[DFT-PBEsol] CaHfO6PbZr (space group Cm) (remark: doubtful: the cell and its end members may not have kept one structure): excess enthalpy over a mechanical mixture of Imm2 CaPbHf2O6 and Imm2 CaPbZr2O6 = 0.035 meV per atom